1. Cu2Pd4Ti3 (space group C2/c, No. 15): DFT-r2SCAN bulk resistivity times mean free path along the axis where the product is largest 46.8 ×10⁻¹⁶ Ω m²